First-principles data

Within ωB97M-V//r2SCAN+rVV10, the vacancy left by removing a top Al atom (originally bonded to 6 F) and 3 F on alpha-AlF₃ (011̄2), 6-fold coordinated site (1.92 nm² surface cell) (remark: not checked against measurements) is found to have a change in energy once the other metal atoms can change sites of -0.46 eV.